crystal; space group; case; method; remark; hole effective mass m_h* harmonically averaged over directions [m_0]
Sc2LuAlO6; P-6m2, no. 187; at p = 16 GPa; LDA; -; 1.489
orthorhombic tridymite (silicon(IV) oxide); C2221, no. 20; -4.5% uniaxial deformation along [010], cell otherwise fixed; PBE; doubtful; 2.215